## In3PdIr2Mg3, thin film exposing the (10-10) face, roughly 13 angstroms thick, using the ordered phase's crystallographic axes, outermost indium atoms replaced by gallium
HSE06 results
E_vac − EF: 4.04 eV